DFT results

Y3InN (space group Pm-3m)
functional: anisotropic Eliashberg theory in r²SCAN
anisotropic Eliashberg Tc with the r2SCAN functional (incl. SOC correction, if any): 0.0 K

trigonal Ti4CP3 (space group P-3m1, No. 164), spin-orbit: if heavy
functional: anisotropic Eliashberg theory in r²SCAN
anisotropic Eliashberg Tc with the r2SCAN functional (incl. SOC correction, if any): 0.0 K

Sc5GeS4 (space group I4/m)
functional: anisotropic Eliashberg theory in r²SCAN
anisotropic Eliashberg Tc with the r2SCAN functional (incl. SOC correction, if any): 0.5 K

Nb2MoGa (space group P42/mmc), spin-orbit: if heavy
functional: anisotropic Eliashberg theory in r²SCAN
anisotropic Eliashberg Tc with the r2SCAN functional (incl. SOC correction, if any): 12.7 K

Ni3ZnN (space group Pm-3m), spin-orbit: if heavy
functional: anisotropic Eliashberg theory in r²SCAN
anisotropic Eliashberg Tc with the r2SCAN functional (incl. SOC correction, if any): 10.8 K

rhombohedral Ti2CN (space group R-3m, No. 166)
functional: anisotropic Eliashberg theory in r²SCAN
anisotropic Eliashberg Tc with the r2SCAN functional (incl. SOC correction, if any): 2.4 K

trigonal dititanium carbide (space group R-3m, No. 166), spin-orbit: if heavy
functional: anisotropic Eliashberg theory in r²SCAN
anisotropic Eliashberg Tc with the r2SCAN functional (incl. SOC correction, if any): 0.6 K

alpha-Be17Ti2, spin-orbit: if heavy
functional: anisotropic Eliashberg theory in r²SCAN
anisotropic Eliashberg Tc with the r2SCAN functional (incl. SOC correction, if any): 0.0 K

hexagonal Mo2ScB4P (space group P-6m2, No. 187), spin-orbit: if heavy
functional: anisotropic Eliashberg theory in r²SCAN
anisotropic Eliashberg Tc with the r2SCAN functional (incl. SOC correction, if any): 8.4 K

Y3InN2 (space group P63/mmc)
functional: anisotropic Eliashberg theory in r²SCAN
anisotropic Eliashberg Tc with the r2SCAN functional (incl. SOC correction, if any): 3.9 K

tetragonal Pd2Li2H3 (space group P4/mmm, No. 123), spin-orbit: if heavy
functional: anisotropic Eliashberg theory in r²SCAN
anisotropic Eliashberg Tc with the r2SCAN functional (incl. SOC correction, if any): 10.1 K

MoTc4Si3 (space group I4/mcm), spin-orbit: if heavy
functional: anisotropic Eliashberg theory in r²SCAN
anisotropic Eliashberg Tc with the r2SCAN functional (incl. SOC correction, if any): 15.1 K